Simulation summary

Crystal & Case & Functional & Remark & Minimum eigenvalue of the total (electronic + ionic) dielectric tensor & Middle eigenvalue of ε$_{static}$ & Maximum static dielectric eigenvalue ε$_{max}$ \\
\hline
rutile TiO$_2$–ZrO$_2$ with (001) superlattice ordering & 3 and 1 cation planes in turn, stress-free, space group Imma, the ideal rutile cell's axes a ≤ b, single domain at 0 K and fixed strain & LDA & the same calculation in r2SCAN+rVV10 missed its lab check; undoped rutile TiO2 comes out much too soft & 40.0 & 88.3 & 192 \\
rutile TiO$_2$ with 2 Y_Ti and 1 V_O per 8-f.u. cell & most stable of the arrangements considered, (001) epilayer, +2% equibiaxial strain, symmetry Imm2, ideal rutile lattice directions (a ≤ b), one domain at 0 K, strain held constant & LDA & the same calculation in r2SCAN+rVV10 missed its lab check; undoped rutile TiO2 comes out much too soft & 13.6 & 35.6 & 52.7 \\
SrSnO$_3$ (perovskite) & single-domain Pnma film, (001) epitaxy, isotropic in-plane strain +2%, pseudocubic b ≥ a, lattice vectors held fixed, 0 K & GGA-PBEsol & not checked against measurements & 17.2 & 17.5 & 20.8 \\
rutile-phase TiO$_2$ containing 1 Dy in place of Ti and 1 F in place of O per 8 formula units & lowest-energy configuration found, relaxed at zero stress, space group Cm, ideal rutile axes a ≤ b, single domain, clamped, 0 K & r2SCAN+rVV10 with PBEsol's Born charges and ε∞ & this method missed its lab check; undoped rutile TiO2 comes out much too soft & 32.0 & 62.6 & 106 \\
rutile TiO2 with 1 Te for Ti in 8 formula units & stress-free, space group Cm, the ideal rutile cell's axes a ≤ b, single domain at 0 K and fixed strain & r2SCAN+rVV10 with PBEsol's Born charges and ε∞ & this method missed its lab check; a very soft mode makes the permittivity uncertain along one axis; functionals disagree over twofold along one direction; functionals disagree on whether it's polar; the cell is polar, so this may be a frozen ferroelectric's response; undoped rutile TiO2 comes out much too soft & 160 & 202 & 970 \\
perovskite-phase SrHfO$_3$ with 1 scandium substituted for hafnium and 1 hydrogen interstitial for every 8 formula units & lowest-energy configuration found, zero stress, space group P1, pseudocubic axes a ≤ b ≤ c, single-domain response at 0 K and constant strain & GGA-PBEsol & the same calculation in r2SCAN+rVV10 missed its lab check & 25.1 & 28.5 & 31.8 \\
perovskite SrTiO3 & (111) film clamped to the lattice of SrMoO3, space group Cc, pseudocubic axes a ≤ b ≤ c, single domain at 0 K and fixed strain & r2SCAN+rVV10 with PBEsol's Born charges and ε∞ & this method missed its lab check; functionals disagree over twofold along one direction; functionals give different space groups; the cell is polar, so this may be a frozen ferroelectric's response; omits the quantum motion that keeps real SrTiO3 non-polar & 80.5 & 121 & 299 \\
rutile TiO2 with 1 Sb for Ti and 1 N for O in 8 formula units & lowest arrangement found, stress-free, space group Imm2, the ideal rutile cell's axes a ≤ b, single domain at 0 K and fixed strain & r2SCAN+rVV10 with PBEsol's Born charges and ε∞ & this method missed its lab check; functionals disagree on how polar it is; undoped rutile TiO2 comes out much too soft & 90.0 & 130 & 161 \\
rutile TiO$_2$ with 2 Lu_Ti and 1 V_O per 12-f.u. cell & lowest arrangement found, stress-free, space group Pm, the ideal rutile cell's axes a ≤ b, single domain at 0 K and fixed strain & LDA & the same calculation in r2SCAN+rVV10 missed its lab check; the rutile cell can't hold a distortion that may lower it; the cell is polar, so this may be a frozen ferroelectric's response; undoped rutile TiO2 comes out much too soft & 29.4 & 66.9 & 66.9 \\
rutile TiO$_2$ with 1 Ti replaced by Al and 1 interstitial hydrogen in a supercell of 8 formula units & coherent (101) epitaxy on SnO$_2$, most stable of the configurations tested, P1, ideal rutile setting, single-domain state at 0 K, strain held fixed & GGA-PBEsol & the same calculation in r2SCAN+rVV10 missed its lab check; for one orientation of the dopants; the cell is polar, so this may be a frozen ferroelectric's response; undoped rutile TiO2 comes out much too soft & 29.7 & 76.1 & 164 \\
perovskite-type SrTiO$_3$ co-doped on the Ti sublattice with 1 Y and 1 Nb per 4 formula units & lowest-energy configuration found, zero stress, space group P1, pseudocubic axes a ≤ b ≤ c, single-domain response at 0 K and constant strain & r2SCAN+rVV10 with PBEsol's Born charges and ε∞ & this method missed its lab check; the cell is polar, so this may be a frozen ferroelectric's response; omits the quantum motion that keeps real SrTiO3 non-polar & 32.1 & 40.5 & 45.2 \\
rutile-phase TiO$_2$ containing 1 Al in place of Ti and 1 F in place of O per 8 formula units & (110) layer lattice-matched by strain to SnO$_2$, lowest in energy of the arrangements tried, space group P1, parent rutile cell axes with a ≤ b, single domain under constant strain at 0 K & GGA-PBEsol & the same calculation in r2SCAN+rVV10 missed its lab check; the cell is polar, so this may be a frozen ferroelectric's response; undoped rutile TiO2 comes out much too soft & 36.3 & 39.4 & 73.3 \\
perovskite-phase CaTiO$_3$ with 2 aluminum substituted for titanium and 1 oxygen vacancy for every 8 formula units & lowest-energy configuration found, zero stress, space group P1, pseudocubic axes a ≤ b ≤ c, single-domain response at 0 K and constant strain & LDA & the same calculation in r2SCAN+rVV10 missed its lab check; the cell is polar, so this may be a frozen ferroelectric's response; r2SCAN+rVV10 overestimates undoped CaTiO3's permittivity & 50.5 & 62.5 & 149 \\
Hf-substituted perovskite SrTiO$_3$ (1 Hf on Ti sites per 4 formula units) & film orientation: (110), biaxial strain: +2%, space group: P1, axes: pseudocubic with a ≤ b, single domain, temperature: 0 K, fixed strain & r2SCAN+rVV10 with PBEsol's Born charges and ε∞ & this method missed its lab check; a very soft mode makes the permittivity uncertain normal to the film; for one orientation of the dopants; the cell is polar, so this may be a frozen ferroelectric's response; omits the quantum motion that keeps real SrTiO3 non-polar & 44.0 & 68.0 & 82.3 \\
rutile TiO$_2$–ZrO$_2$ with (110) superlattice ordering & 2/1 cation-layer stacking, stress-free P$\bar{1}$ structure, ideal rutile axes, a ≤ b, monodomain, clamped-cell response at 0 K & LDA & the same calculation in r2SCAN+rVV10 missed its lab check; the rutile cell can't hold a distortion that may lower it; undoped rutile TiO2 comes out much too soft & 29.2 & 78.3 & 134 \\
perovskite BaTiO3 & (001) film at 0% biaxial strain, space group R3m, pseudocubic axes a ≤ b, single domain at 0 K and fixed strain & r2SCAN+rVV10 with PBEsol's Born charges and ε∞ & this method missed its lab check; the cell is polar, so this may be a frozen ferroelectric's response & 29.2 & 58.3 & 60.4 \\